First-principles data

With r²SCAN, we obtain for Tm2Te4SO14 (P-1) a ΔHf of -1.94 eV/atom.
Calculations on PaAmO4 (protactinium americium oxide) (P4/mmm) with r²SCAN yield a ΔHf of -3.77 eV/atom.
Calculations on Cs2UNb3O12 (cesium uranium niobium oxide) (R-3m) with r²SCAN yield a ΔHf of -2.79 eV/atom.
With r²SCAN, we obtain for SrPt2Sb2 (strontium platinum antimonide) (P4/nmm) a ΔHf of -0.85 eV/atom.